Simulation summary

With DFT-LDA, we obtain for a Sc₂AlIn₃N₆(0 1 0) slab (space group C2/m) (9.5 Å thick layer) a γ_surf of 2.09 J m-2.
With MACE-MPA-0 (machine-learned potential), we obtain for a B20 ruthenium monosilicide(0 0 1) slab (21.3 Å thick layer) a γ_surf of 2.04 J m-2.
Calculations on a beta-gallium sesquiselenide(0 1 0) slab (17.5 Å thick layer) with GGA-PBE (remark: doubtful: it includes the strain energy of another functional's geometry) yield a γ_surf of 0.31 J m-2.
With rev-vdW-DF2, we obtain for a MgAg₂Al(1 1 0) slab (space group Fm3̄m) (9.2 Å thick layer) (remark: doubtful: it includes the strain energy of another functional's geometry) a γ_surf of 0.99 J m-2.
With EAM (force field), we obtain for an AgPt₃Au₂(1 0 0) slab (space group C2) (4.6 Å thick layer) a γ_surf of 1.34 J m-2.
Calculations on a RuCoSi₂(1 0 0) slab (space group P2₁) (4.6 Å thick layer) with PET-OMat-S (machine-learned potential) yield a γ_surf of 2.41 J m-2.
With PBEsol+U, we obtain for the (1 1 0) surface of hafnium titanate (HfTiO₄) (space group I4₁md) (4.7 Å thick layer) (remark: doubtful: it includes the strain energy of another functional's geometry) a γ_surf of 1.05 J m-2.
With DFT-LDA, we obtain for the (001) surface of rock-salt CaSe (space group Fm-3m) (5.9 Å film) (remark: doubtful: it includes the strain energy of another functional's geometry) a γ_surf of 0.54 J m-2.
Calculations on an α-NaHg(0 0 1) slab (8.0 Å thick layer) with r²SCAN (remark: doubtful: it includes the strain energy of another functional's geometry) yield a γ_surf of 0.33 J m-2.
With GGA-PBEsol, we obtain for an Al₂Ru(1 1 0) slab (space group Fm3̄m) (4.1 Å thick layer) (remark: doubtful: it includes the strain energy of another functional's geometry) a γ_surf of 1.65 J m-2.
With PET-OMAD-S (machine-learned potential), we obtain for an Au₂CuSn₃(112̄0) slab (space group R3̄c) (7.4 Å thick layer) a γ_surf of 0.70 J m-2.
Calculations on an YRu₂Si₂(1 0 0) slab (space group I4/mmm) (8.3 Å thick layer) with PET-MAD-S 1.6 (machine-learned potential) yield a γ_surf of 2.43 J m-2.
With GGA-PBE, we obtain for the (110) surface of potarite (PdHg) (space group P4/mmm) (8.5 Å film) (remark: doubtful: it includes the strain energy of another functional's geometry) a γ_surf of 0.64 J m-2.
With GGA-PBEsol, we obtain for a LaLuY₂O₆(0 1 0) slab (space group Cm) (3.6 Å thick layer) a γ_surf of 1.11 J m-2.
With GGA-PBEsol, we obtain for the (112̄0) surface of copper indium oxide (CuInO₂) (space group R3m) (3.5 Å thick layer) (remark: doubtful: it includes the strain energy of another functional's geometry) a γ_surf of 0.59 J m-2.
With GGA-PBEsol, we obtain for the (1 1 1) surface of nickel disilicide (NiSi₂) (space group Fm3̄m) (6.2 Å thick layer) a γ_surf of 1.26 J m-2.
Calculations on a NaCl-type lithium hydride(1 1 0) slab (12.6 Å thick layer) with GGA-PBEsol yield a γ_surf of 0.81 J m-2.
With RPBE, we obtain for a C54-titanium disilicide(0 0 1) slab (8.6 Å thick layer) (remark: doubtful: it includes the strain energy of another functional's geometry) a γ_surf of 1.75 J m-2.
Calculations on a Mg₂CdZnS₄(112̄0) slab (space group P3m1) (6.0 Å thick layer) with RPBE (remark: doubtful: it includes the strain energy of another functional's geometry) yield a γ_surf of 0.44 J m-2.
In experiments on In (I4/mmm), the mean surface energy is 0.63 J/m² (generally measured just below the melting point). Calculations on the (10-10) surface of In (space group P63/mmc) (11.6 Å film) with MACE-MPA-0 (machine-learned potential) yield a γ_surf of 0.31 J m-2.
With revPBE, we obtain for the (001) surface of SnSe2 (space group Fd-3m) (11.1 Å film) (remark: doubtful: it includes the strain energy of another functional's geometry) a γ_surf of 0.14 J m-2.
With SevenNet-l3i5 (machine-learned potential), we obtain for a MgZn₃O₄(112̄0) slab (space group P3m1) (6.5 Å thick layer) a γ_surf of 0.99 J m-2.
With PET-OMat-S (machine-learned potential), we obtain for a BaPb(1 0 0) slab (space group Cmcm) (5.3 Å thick layer) a γ_surf of 0.44 J m-2.
Calculations on the (11-20) surface of MgHgSeTe (space group P3m1) (8.9 Å film) with GGA-PBEsol yield a γ_surf of 0.22 J m-2.